Calculated properties

crystal & symmetry & case & theory & copper interstitial migration energy along the most favorable pathway [eV] \\
\hline
Zn$_2$GeSiN$_4$ & Pmn2$_1$ & ion: Cu, by: interstitial, directions: 1 & r2SCAN (on a learned potential's structures, which DFT didn't relax again where its forces were small, with any size correction from that potential's own relaxations) & 0.478 \\
Ba$_3$Sn$_2$O$_7$ & I4/mmm & - & r2SCAN (on a learned potential's structures, which DFT didn't relax again where its forces were small, with any size correction from that potential's own relaxations) & 0.501 \\
AgSbN$_2$ & I$\bar{4}$2d & - & r2SCAN (on a learned potential's structures, which DFT didn't relax again where its forces were small, with any size correction from that potential's own relaxations) & 0.54 \\
brownmillerite-type Sr$_2$In$_2$O$_5$ & - & ion: Cu, by: interstitial, directions: 1 & r2SCAN (on a learned potential's structures, which DFT didn't relax again where its forces were small, with any size correction from that potential's own relaxations) & 0.45 \\
Ca3Ti2O7 & Cmc21 & - & r2SCAN (on a learned potential's structures, which DFT didn't relax again where its forces were small, with any size correction from that potential's own relaxations) & 0.286 \\
CaFe2O4-type BaLa$_2$O$_4$ & - & - & r2SCAN (on a learned potential's structures, which DFT didn't relax again where its forces were small, with any size correction from that potential's own relaxations) & 1.20 \\
LiInSi2O6 & C2/c & - & r2SCAN (on a learned potential's structures, which DFT didn't relax again where its forces were small, with any size correction from that potential's own relaxations) & 0.846 \\
Sm2SiO5 & P21/c & - & r2SCAN (on a learned potential's structures, which DFT didn't relax again where its forces were small, with any size correction from that potential's own relaxations) & 0.886 \\
beta-Zr$_2$N$_2$S & - & - & r2SCAN (on a learned potential's structures, which DFT didn't relax again where its forces were small, with any size correction from that potential's own relaxations) & 2.172 \\
CsPaO3 & Pm-3m & - & r2SCAN (on a learned potential's structures, which DFT didn't relax again where its forces were small, with any size correction from that potential's own relaxations) & 1.297 \\
Ca4Ti3O10 & Pbca & - & r2SCAN (on a learned potential's structures, which DFT didn't relax again where its forces were small, with any size correction from that potential's own relaxations) & 0.331 \\
hexagonal perovskite Ba$_5$Ta$_4$O$_{15}$ & - & - & r2SCAN (on a learned potential's structures, which DFT didn't relax again where its forces were small, with any size correction from that potential's own relaxations) & 1.721 \\